Calculated properties

Rb2TlGaO4 (I-4, No. 82) by HSE06 => calculated least direct gap 2.79 eV, calculated band gap with spin-orbit coupling 2.80 eV